According to SevenNet-l3i5 (machine-learned potential), LaHo3N4 (space group Pm-3m) has an incompressibility of 151 GPa. According to PET-OMat-S (machine-learned potential), γ-VH2 (space group Fm-3m) has an incompressibility of 172 GPa. When RhSb3 (Im-3) is measured, the bulk modulus is 95 GPa (skutterudite, powder, 298 K, Birch fit below 10 GPa, B0' fixed at 6, high-pressure XRD). According to GGA-PBE, RhSb3 (space group Im-3) has an incompressibility of 89 GPa. According to PET-MAD-S 1.6 (machine-learned potential), Rb$_2$CuBiCl$_6$ (space group P4/mmm) has an incompressibility of 31 GPa. According to LDA, GeSSe (space group P$\bar{3}$m1) has an incompressibility of 43 GPa. According to GGA-PBE, Al$_3$BN$_4$ (space group P$\bar{4}$3m) has an incompressibility of 221 GPa. Measurements on Au (Fm-3m) find a bulk modulus of 180 GPa (fcc). According to BLYP, Au (space group Fm-3m) has an incompressibility of 135 GPa. According to LDA, SiGe (space group P-3m1) has an incompressibility of 85 GPa. At the GGA-PBEsol level, ZrAl (space group P4/mmm) shows an incompressibility of 110 GPa. At the PET-OMAD-S (machine-learned potential) level, ordered Zr$_{0.5}$Ti$_{0.5}$Ge (space group P4/mmm) shows an incompressibility of 114 GPa. According to GGA-PBEsol, Sn$_3$S$_2$Se (space group P$\bar{3}$m1) (with the lattice vectors of Cd$_3$S$_2$Se) has an incompressibility of 116 GPa. According to GGA-PBEsol, PbMgSSe (space group P4/mmm) has an incompressibility of 61 GPa. In the lab, Ag (Fm-3m) shows a bulk modulus of 100 GPa (approximate value). At the GGA-PBE level, Ag shows an incompressibility of 88 GPa. At the MACE-MPA-0 (machine-learned potential) level, BiSbO$_2$S$_2$ (space group Cmmm) shows an incompressibility of 71 GPa. According to GGA-PBEsol, AgZn (space group Pm$\bar{3}$m) (with the lattice vectors of AgCd) has an incompressibility of 35 GPa. According to rSCAN, MgBe$_2$As$_2$ (space group P$\bar{3}$m1) has an incompressibility of 82 GPa. According to MACE-MPA-0 (machine-learned potential), Th$_2$Cu (space group I4/mcm) has an incompressibility of 66 GPa. According to PET-OMat-S (machine-learned potential), ordered In$_{0.5}$Ga$_{0.5}$Bi (space group P$\bar{4}$m2) has an incompressibility of 31 GPa. According to PET-OMat-S (machine-learned potential), TlAlPAs (space group P3m1) has an incompressibility of 56 GPa. At the EAM (force field) level, CoNiCu (space group I4mm) shows an incompressibility of 157 GPa. At the SevenNet-l3i5 (machine-learned potential) level, SrAl2HfO6 (space group P4/mmm) shows an incompressibility of 188 GPa. At the PET-OMat-S (machine-learned potential) level, WTiSi$_2$ (space group Pmc2$_1$) shows an incompressibility of 188 GPa. According to GGA-PBE, B2 ScAl (space group Pm$\bar{3}$m) (with the lattice vectors of ScPt) has an incompressibility of 100 GPa. According to GGA-PBE, V$_2$W$_5$N$_7$ (space group Amm2) has an incompressibility of 357 GPa. According to r²SCAN, TiCo$_2$Al (space group P4/mmm) has an incompressibility of 177 GPa. According to GGA-PBEsol, NiZn$_3$ (space group Pm$\bar{3}$m) has an incompressibility of 136 GPa. Measurements on SnS (alpha) find a bulk modulus of 36.6 GPa. According to GGA-PBEsol, SnS (space group P$\bar{6}$m2) has an incompressibility of 51 GPa. At the PET-OMat-S (machine-learned potential) level, In3Al2GaN6 (space group P31m) shows an incompressibility of 144 GPa. According to SevenNet-l3i5 (machine-learned potential), ordered YGa$_{0.5}$Al$_{0.5}$O$_3$ (space group P$\bar{6}$m2) has an incompressibility of 166 GPa. According to GGA-PBE, Al$_3$NP$_2$ (space group P3m1) has an incompressibility of 97 GPa. At the GGA-PBEsol level, GeSi$_2$C$_3$ (space group I$\bar{4}$m2) (remark: doubtful) shows an incompressibility of 209 GPa. According to MACE-MPA-0 (machine-learned potential), GaTaO4 (space group Pmc21) has an incompressibility of 79 GPa.